Q: What does PBE give for Sn2Co2RuMn in P-3m1, No. 164?
A: The density is 9.585 g/cm³, the mean distance to the nearest neighbour is 2.618 Å, the lattice constant a is 4.319 Å, the lattice constant c is 5.483 Å and the mean distance from the Sn site to its 11 nearest neighbours is 2.761 Å.

Task: estimate the MACE-MPA-0 (machine-learned potential) result for Y4Sb2O in I4/mmm, No. 139.
Answer: lowest optical phonon at the zone centre (negative if imaginary) -145.3 cm⁻¹

Task: estimate the PBEsol result for RuSTe in Cm (-1% biaxial strain in the (001) plane).
Answer: lattice constant a 18.44 Å, lattice constant b 3.670 Å, lattice constant c 5.191 Å, density 7.396 g/cm³, mean distance to the nearest neighbour 2.394 Å and shortest distance from Te to its first shell of neighbours 2.534 Å

Task: estimate the LDA+SOC result for barium monogermanide in Cmcm, No. 63 (keeping the BaPb lattice).
Answer: density of states within about 0.2 eV of the Fermi level 0.354 states/eV per atom and mean Fermi velocity 4.146 10⁵ m/s

Q: What does PBE+SOC give for fcc titanium?
A: The density of states within about 0.2 eV of the Fermi level is 1.724 states/eV per atom and the mean Fermi velocity is 3.363 10⁵ m/s.

Q: What does SevenNet-0+D3(BJ) (machine-learned potential) give for corundum-type rhodium(III) oxide?
A: The lowest optical phonon at the zone centre (negative if imaginary) is 114.8 cm⁻¹.

Task: estimate the HSE06 result for copper(I) bromide-IV (under biaxial strain of +2.25% in the (001) plane) (remark: doubtful: the cell may not be fully relaxed).
Answer: computed band gap 2.41 eV
As measured, unstrained CuBr (zincblende, F-43m) has a band gap of 2.99 eV.

Q: What does PET-MAD-S 1.6 (machine-learned potential) give for AlB2-type HfB2 in P6/mmm?
A: The bulk modulus is 189 GPa.
Measurements on it find a bulk modulus of 210 GPa (298 K, derived from measured Young's and shear moduli; common value for TiB2, ZrB2 and HfB2).